CBr4 (C2/c, #15) (at 8 GPa) was studied in HSE06+D3, where its calculated bandgap equals 3.5 eV.
Within PBEsol, In2SnS (I-42d) (+3% biaxial strain in the (001) plane) is found to have a calculated bandgap of 0.0 eV.